Within PET-OMat-S (machine-learned potential), monoclinic Hf2VNiSi4 (space group Pm, monoclinic) is found to have a formation energy of -0.4 eV/atom.